PET-OMat-S (machine-learned potential) gives A15 Nb3Al (Pm-3n) (-0.5% uniaxial strain along [110]) an energy relative to the unstrained cell of 0.033 meV/atom and a uniaxial stress, positive in tension of -0.299 GPa.
DFT-PBEsol gives antifluorite diberyllium carbide (+3% uniaxial deformation along [110]) an energy relative to the unstrained cell of 8.634 meV/atom and a uniaxial stress, positive in tension of 13.41 GPa.
rev-vdW-DF2 gives orthorhombic germanium(II) sulfide (-1% uniaxial deformation along [001]) an energy relative to the unstrained cell of 0.230 meV/atom and a uniaxial stress, positive in tension of -0.272 GPa.
MACE-MPA-0+D3(BJ) (machine-learned potential) predicts that 1T-SnSe2 (P-3m1) (-1.5% biaxial strain in the (0001) plane, other dimensions held) has an energy relative to the unstrained cell of 4.612 meV/atom and a mean in-plane stress, positive in tension of -1.981 GPa.